DFT results

According to r2SCAN+rVV10, As4 Ge1 Se8 (F4̄3m) has a modulus of elasticity in shear of 6 GPa and an E of 18 GPa.
At the the study of adsorption in HSE06 (starting from r2SCAN's structures) level, the (001) surface of YBi2CuO4Cl2 (I-4m2) (slab: large) shows a CO adsorption energy (HSE06) of -0.82 eV.